Computed values

According to OFR2, Bi substituting for Mo in MoP (P3m1) (1 in 18) (remark: doubtful: it includes the strain energy of another functional's geometry) has a substitution energy E_sub of 5.70 eV.